DFT results

compound & symmetry & system & theory & remark & result \\
\hline
beta-Si3N4 & P63/m & vacancy of N, on the N site with 3 Si neighbours at a mean 1.74 Å, net spin 1 μB at charge -2 and 0 μB at charge -3 & DD-r2SCAN & a lower electronic state was found; such values missed their lab check & energy released on relaxing charge state -2 from the equilibrium geometry of charge state -3 to its own 1.09 eV; Huang-Rhys parameter for charge state -2, from the relaxed geometry of charge state -3 19; effective phonon energy ħΩ in charge state -2, along the -2/-3 configuration coordinate 52 meV; energy released on relaxing charge state -3 from the equilibrium geometry of charge state -2 to its own 0.96 eV; Huang-Rhys parameter for charge state -3, from the relaxed geometry of charge state -2 16; effective phonon energy ħΩ in charge state -3, along the -2/-3 configuration coordinate 52 meV \\
anatase-type TiO$_2$ & - & (112) film at -3% biaxial strain, space group C2/c, the ideal anatase cell's axes a ≤ b, single domain at 0 K and fixed strain & r2SCAN+rVV10 with PBEsol's Born charges and ε∞ & this method missed its lab check & min. principal dielectric constant (static) 24.5; intermediate principal static dielectric constant 45.4; static dielectric constant κ along the highest-permittivity principal axis 59.1 \\
two-atom system of uncharged Ne and Te in free space & - & lowest electronic state found, relative to the separate atoms & scalar-relativistic r2SCAN & not checked against measurements & potential energy of interaction with the atoms 0.2 Å apart 9388.5 eV; potential energy of interaction with the atoms 0.25 Å apart 5782.4 eV; potential energy of interaction with the atoms 0.3 Å apart 3826.0 eV; potential energy of interaction with the atoms 0.35 Å apart 2668.8 eV; potential energy of interaction with the atoms 0.4 Å apart 1907.8 eV; potential energy of interaction with the atoms 0.45 Å apart 1378.8 eV \\
the gas-phase dissociation AlMe(hfac)⁺ → AlMe⁺ + hfac & - & hfac: hexafluoroacetylacetonato & ωB97M-V//ωB97X-D3(BJ) & not checked against measurements & dissociation energy (T = 0 K) 6.02 eV \\
pseudomorphic Si$_{0.75}$Ge$_{0.25}$(001)-2×1 on the Si lattice (−1.0% strain), with co-adsorbed H on sites surrounding the reaction site & - & reaction SiHCl3(g) → SiHCl2* + Cl* (dissociative adsorption; SiHCl2 goes to the Ge atom and Cl to the Si atom) at the two atoms of one dimer (bare Si and bare Ge), 2.36 nm² cell & RPBE//r2SCAN+rVV10 & not checked against measurements; one random arrangement of the alloy & energy of adsorption before reaction, with negative values for bound states 0.16 eV; reaction energy from separated reactants to product -1.21 eV \\
hafnium & P6$_3$/mmc, no. 194 & O at a vacancy trap site, O next to 5 Hf & RPBE on rescaled r2SCAN geometries & not checked against measurements; a site further from the vacancy may bind it more & vacancy trapping energy of interstitial oxygen neglecting zero-point energy (positive when trapping is favorable) 0.14 eV; vacancy trap binding energy for the oxygen interstitial (attraction positive, r2SCAN ZPVE included) 0.14 eV \\
alpha-Al2O3 & R-3c & C on Al's site next to a vacancy of Al, charge +2, spin 2, about C1 symmetry, nucleus: O with 3 Al at 1.87 to 1.94 Å, 5.07 Å from the atom with the most spin, mean of 2 alike & DFT-HSE06 & the ground state is unsure & ¹⁷O isotropic hyperfine coupling constant -12.0 MHz; electron–nuclear dipolar coupling constant T for ¹⁷O (A∥ = A$_{iso}$ + 2T) -30.2 MHz; electric quadrupole interaction constant eQV_zz/h of O-17 -13.1 MHz; quadrupole asymmetry parameter 0.20; spin-up minus spin-down electron count in the atom's Voronoi cell 0.776 electrons; s-orbital spin population in the atom's PAW sphere 0.012 electrons \\
uncovered (100) face of copper & - & Si atom (in C3H9Si; bonded to 3 C, and to 2 Cu of the surface) of the adsorbed product of the step SiMe3(NMe2) → SiMe3* + NMe2*, coverage 0.99 per nm² & RPBE ΔSCF on r2SCAN+rVV10 geometries & not checked against measurements; the product may have lower forms & core-level Si 2p3/2 binding-energy shift (relative to Si bonded to N and 3 C in gaseous SiMe3(NMe2), after adding the adsorbate-free surface's work function) -1.76 eV \\
IGZO & P2/m, no. 10 & tungsten-oxygen pair (W$_{\mathrm{In}}$–O$_{\mathrm{i}}$), Ga and Zn ordered in rows, charge +1, on the In site with 6 O at 2.17 to 2.23 Å, atom: W with 7 O at 1.82 to 2.18 Å, part of the defect & r2SCAN ΔSCF & such values missed their lab check, which had only other elements & initial-state term of ΔE$_B$(W 4f) (reference: W on the Ga site, defect charge +3) -1.27 eV \\
gas-phase reaction TiCl → Ti + Cl & - & - & PBE0-D3(BJ) & - & R(Ti-Cl_LG) in the reactant, LG = leaving group 2.249 Å; total Wiberg-Mayer bond index to the leaving ligand 0.84; relaxed force constant of the breaking bond 199 N/m; Bader charge of the leaving ligand in the reactant -0.72 e; D$_e$ (frozen fragment geometries) 462 kJ mol⁻¹ \\
two-atom system of uncharged C and Sn in free space & - & lowest electronic state found, relative to the separate atoms & scalar-relativistic LDA & not checked against measurements & potential energy of interaction with the atoms 0.15 Å apart 9851.7 eV; potential energy of interaction with the atoms 0.2 Å apart 5766.5 eV; potential energy of interaction with the atoms 0.25 Å apart 3599.5 eV; potential energy of interaction with the atoms 0.3 Å apart 2357.9 eV; potential energy of interaction with the atoms 0.35 Å apart 1620.8 eV; potential energy of interaction with the atoms 0.4 Å apart 1162.3 eV \\
α-cristobalite SiO$_2$(101) with 4.9 Q³ silanols/nm² & - & C atom (in C4H12N, which has no bond to the surface; bonded to 2 H, N and C; one of 2 alike) of reacted HNEt2 (turned into C4H12N (with H from the slab, with no bond to the surface)), coverage 0.61 per nm² & r2SCAN ΔSCF on r2SCAN+rVV10 geometries & its lab check passed, but had no case like this; other products may be lower & C 1s binding energy (referenced to the vacuum level of the adsorbate-free surface, calibrated to one measured line) 292.02 eV \\
gaseous Fe(CO)2 & - & name: dicarbonyliron & CCSD(T)//ωB97X-D3(BJ) & a large triples correction; spin-contaminated & adiabatic ionization energy 6.65 eV \\
two-atom system of uncharged Br and Cd in free space & - & lowest electronic state found, classical scattering by the repulsive part of the potential, by centre-of-mass energy & scalar-relativistic LDA & not checked against measurements & momentum-transfer cross section at 100 eV 4.67 Å²; momentum-transfer cross section at 300 eV 3.01 Å²; momentum-transfer cross section at 1000 eV 1.70 Å²; momentum-transfer cross section at 3000 eV 0.885 Å² \\
interstitial hydrogen near the SiO$_2$/Si(110) heterointerface & - & 5.2 Å into the amorphous SiO2 from interface 2, bonded to 1 O at charge +1, bonded to 1 Si at charge -1 & DFT-r2SCAN & one site in one model; one charge is only metastable; a lower state of another sort isn't counted; the same calculation in HSE06 missed its lab check & +1/0 trap level above the silicon valence band edge 1.27 eV \\
gaseous SnBr⁻ & - & triplet, anion of: tin monobromide & ωB97X-D3(BJ) & - & tin–bromine distance 2.659 Å \\